Simulation summary

When SrNi<sub>2</sub>Sn [Pmma, #51] is calculated with r²SCAN, the bare conduction-electron plasma energy E<sub>p</sub> is 3.48 eV, the lowest unscreened intraband plasma energy over electric-field directions is 3.26 eV, the lowest plasmon energy ħω_pl is 12.36 eV, the −Re(ε)/Im(ε) at a wavelength of 633 nm is 0.36, the solar energy absorption of an opaque layer is 39 % and the visible light transmittance of a 10 nm film is 36 %.

When ZrVRh<sub>6</sub> [P4/mmm, #123] is calculated with r²SCAN, the bare conduction-electron plasma energy E<sub>p</sub> is 5.56 eV, the lowest unscreened intraband plasma energy over electric-field directions is 5.20 eV, the lowest plasmon energy ħω_pl is 9.74 eV, the −Re(ε)/Im(ε) at a wavelength of 633 nm is 0.38, the solar energy absorption of an opaque layer is 32 % and the visible light transmittance of a 10 nm film is 11 %.

When La2GaGe [Amm2] is calculated with r²SCAN, the bare conduction-electron plasma energy E<sub>p</sub> is 2.67 eV, the lowest unscreened intraband plasma energy over electric-field directions is 1.78 eV, the lowest plasmon energy ħω_pl is 12.60 eV, the solar energy absorption of an opaque layer is 52 %, the visible light transmittance of a 10 nm film is 25 % and the spectral width of the indefinite-permittivity range is 0.00 eV.

We ran r²SCAN on CaNiGe<sub>2</sub> [Cmcm, #63] and found that its bare conduction-electron plasma energy E<sub>p</sub> is 4.90 eV, its lowest unscreened intraband plasma energy over electric-field directions is 3.96 eV, its lowest plasmon energy ħω_pl is 15.50 eV, its −Re(ε)/Im(ε) at a wavelength of 633 nm is 0.07, its solar energy absorption of an opaque layer is 45 % and its visible light transmittance of a 10 nm film is 41 %.

We ran r2SCAN+rVV10 on BaSrNiZn [R3m, #160] and found that its bare conduction-electron plasma energy E<sub>p</sub> is 2.65 eV, its lowest plasmon energy ħω_pl is 4.80 eV, its width of the transparent region above the plasmon frequency is 0.00 eV, its −Re(ε)/Im(ε) at a wavelength of 633 nm is 0.63, its solar energy absorption of an opaque layer is 39 % and its visible light transmittance of a 10 nm film is 42 %.

We ran r²SCAN on Y<sub>3</sub>Mg<sub>3</sub>AgAl<sub>2</sub> [P-62m, #189] and found that its bare conduction-electron plasma energy E<sub>p</sub> is 2.99 eV, its lowest unscreened intraband plasma energy over electric-field directions is 1.92 eV, its lowest plasmon energy ħω_pl is 12.08 eV, its −Re(ε)/Im(ε) at a wavelength of 633 nm is 0.38, its solar energy absorption of an opaque layer is 38 % and its visible light transmittance of a 10 nm film is 25 %.

We ran r²SCAN on HfZrFeIr [F-43m] and found that its bare conduction-electron plasma energy E<sub>p</sub> is 4.00 eV, its lowest plasmon energy ħω_pl is 13.33 eV, its solar energy absorption of an opaque layer is 45 %, its visible light transmittance of a 10 nm film is 25 % and its average imaginary part of the interband relative permittivity (800–2500 nm) is 34.

When HfPdAgAl [F-43m, #216] is calculated with r²SCAN, the bare conduction-electron plasma energy E<sub>p</sub> is 4.28 eV, the lowest plasmon energy ħω_pl is 13.51 eV, the interband threshold energy E<sub>ib</sub> is 0.35 eV, the −Re(ε)/Im(ε) at a wavelength of 633 nm is 0.27, the solar energy absorption of an opaque layer is 48 % and the visible light transmittance of a 10 nm film is 40 %.

When Y<sub>4</sub>SiPS<sub>2</sub> [P2/m, #10] is calculated with r²SCAN, the bare conduction-electron plasma energy E<sub>p</sub> is 3.90 eV, the lowest unscreened intraband plasma energy over electric-field directions is 3.82 eV, the lowest plasmon energy ħω_pl is 16.76 eV, the solar energy absorption of an opaque layer is 63 %, the visible light transmittance of a 10 nm film is 50 % and the spectral width of the indefinite-permittivity range is 0.00 eV.

When Hf<sub>4</sub>Zr<sub>3</sub>N<sub>8</sub> [C2/m, #12] is calculated with r²SCAN, the bare conduction-electron plasma energy E<sub>p</sub> is 6.01 eV, the lowest unscreened intraband plasma energy over electric-field directions is 5.91 eV, the lowest plasmon energy ħω_pl is 2.38 eV, the width of the transparent region above the plasmon frequency is 0.44 eV, the −Re(ε)/Im(ε) at a wavelength of 633 nm is 1.3 and the solar energy absorption of an opaque layer is 38 %.

When YScAu<sub>2</sub>Ga<sub>2</sub> [P-3m1, #164] is calculated with r²SCAN, the bare conduction-electron plasma energy E<sub>p</sub> is 4.32 eV, the lowest unscreened intraband plasma energy over electric-field directions is 4.18 eV, the lowest plasmon energy ħω_pl is 13.19 eV, the solar energy absorption of an opaque layer is 46 %, the visible light transmittance of a 10 nm film is 29 % and the spectral width of the indefinite-permittivity range is 0.00 eV.

We ran r²SCAN on YNiRh2B [P4/mmm] and found that its bare conduction-electron plasma energy E<sub>p</sub> is 1.98 eV, its lowest unscreened intraband plasma energy over electric-field directions is 1.49 eV, its lowest plasmon energy ħω_pl is 14.07 eV, its solar energy absorption of an opaque layer is 44 %, its visible light transmittance of a 10 nm film is 15 % and its spectral width of the indefinite-permittivity range is 0.00 eV.

When Ru2TaIn [P4/mmm] is calculated with r²SCAN, the bare conduction-electron plasma energy E<sub>p</sub> is 2.15 eV, the lowest unscreened intraband plasma energy over electric-field directions is 1.12 eV, the lowest plasmon energy ħω_pl is 14.12 eV, the solar energy absorption of an opaque layer is 48 %, the visible light transmittance of a 10 nm film is 15 % and the spectral width of the indefinite-permittivity range is 0.00 eV.

We ran r²SCAN on SrRh<sub>2</sub>SnSb [P4/nmm, #129] and found that its bare conduction-electron plasma energy E<sub>p</sub> is 3.89 eV, its lowest unscreened intraband plasma energy over electric-field directions is 2.73 eV, its lowest plasmon energy ħω_pl is 13.92 eV, its −Re(ε)/Im(ε) at a wavelength of 633 nm is 0.46, its solar energy absorption of an opaque layer is 41 % and its visible light transmittance of a 10 nm film is 38 %.

When Hf<sub>6</sub>ZnIn [P4/mmm, #123] is calculated with r²SCAN, the bare conduction-electron plasma energy E<sub>p</sub> is 3.31 eV, the lowest plasmon energy ħω_pl is 14.66 eV, the −Re(ε)/Im(ε) at a wavelength of 633 nm is 0.23, the solar energy absorption of an opaque layer is 38 %, the visible light transmittance of a 10 nm film is 21 % and the spectral width of the indefinite-permittivity range is 0.00 eV.

When Ag<sub>3</sub>Zr<sub>3</sub>S<sub>8</sub> [R-3m, #166] is calculated with r²SCAN, the bare conduction-electron plasma energy E<sub>p</sub> is 1.67 eV, the lowest unscreened intraband plasma energy over electric-field directions is 1.52 eV, the lowest plasmon energy ħω_pl is 0.78 eV, the width of the transparent region above the plasmon frequency is 0.00 eV, the solar energy absorption of an opaque layer is 71 % and the visible light transmittance of a 10 nm film is 48 %.

We ran r²SCAN on WNi<sub>2</sub>Ru [P4/mmm, #123] and found that its bare conduction-electron plasma energy E<sub>p</sub> is 4.28 eV, its lowest unscreened intraband plasma energy over electric-field directions is 4.18 eV, its lowest plasmon energy ħω_pl is 9.56 eV, its −Re(ε)/Im(ε) at a wavelength of 633 nm is 0.12, its solar energy absorption of an opaque layer is 34 % and its visible light transmittance of a 10 nm film is 11 %.

When ZrPdAuZn [F-43m, #216] is calculated with r²SCAN, the bare conduction-electron plasma energy E<sub>p</sub> is 5.33 eV, the lowest plasmon energy ħω_pl is 12.24 eV, the solar energy absorption of an opaque layer is 40 %, the visible light transmittance of a 10 nm film is 41 % and the average imaginary part of the interband relative permittivity (800–2500 nm) is 35.

When Sc<sub>6</sub>C<sub>2</sub>Sb<sub>3</sub> [I4/mmm, #139] is calculated with r²SCAN, the bare conduction-electron plasma energy E<sub>p</sub> is 1.78 eV, the lowest unscreened intraband plasma energy over electric-field directions is 0.77 eV, the lowest plasmon energy ħω_pl is 15.90 eV, the solar energy absorption of an opaque layer is 60 %, the visible light transmittance of a 10 nm film is 33 % and the spectral width of the indefinite-permittivity range is 0.00 eV.

We ran r²SCAN on ThRh<sub>4</sub>B<sub>4</sub> [P4<sub>2</sub>/nmc, #137] and found that its bare conduction-electron plasma energy E<sub>p</sub> is 3.80 eV, its lowest unscreened intraband plasma energy over electric-field directions is 2.76 eV, its lowest plasmon energy ħω_pl is 16.72 eV, its solar energy absorption of an opaque layer is 44 %, its visible light transmittance of a 10 nm film is 26 % and its spectral width of the indefinite-permittivity range is 0.00 eV.

We ran r²SCAN on Ti2Rh3Zn2 [C2/m] and found that its bare conduction-electron plasma energy E<sub>p</sub> is 3.72 eV, its lowest unscreened intraband plasma energy over electric-field directions is 3.43 eV, its lowest plasmon energy ħω_pl is 12.17 eV, its solar energy absorption of an opaque layer is 46 %, its visible light transmittance of a 10 nm film is 20 % and its spectral width of the indefinite-permittivity range is 0.00 eV.

When Nb<sub>2</sub>PtSi<sub>2</sub> [C2/m, #12] is calculated with r²SCAN, the bare conduction-electron plasma energy E<sub>p</sub> is 2.14 eV, the lowest unscreened intraband plasma energy over electric-field directions is 1.87 eV, the lowest plasmon energy ħω_pl is 20.67 eV, the solar energy absorption of an opaque layer is 45 %, the visible light transmittance of a 10 nm film is 21 % and the spectral width of the indefinite-permittivity range is 0.00 eV.

We ran r²SCAN on V<sub>2</sub>CrRu [P4/mmm, #123] and found that its bare conduction-electron plasma energy E<sub>p</sub> is 4.62 eV, its lowest unscreened intraband plasma energy over electric-field directions is 4.13 eV, its lowest plasmon energy ħω_pl is 10.77 eV, its solar energy absorption of an opaque layer is 39 %, its visible light transmittance of a 10 nm film is 9 % and its spectral width of the indefinite-permittivity range is 0.00 eV.

We ran r²SCAN on YScMg<sub>2</sub>Ag<sub>4</sub> [R-3m, #166] and found that its bare conduction-electron plasma energy E<sub>p</sub> is 5.00 eV, its lowest unscreened intraband plasma energy over electric-field directions is 4.85 eV, its lowest plasmon energy ħω_pl is 11.31 eV, its −Re(ε)/Im(ε) at a wavelength of 633 nm is 0.74, its solar energy absorption of an opaque layer is 32 % and its visible light transmittance of a 10 nm film is 45 %.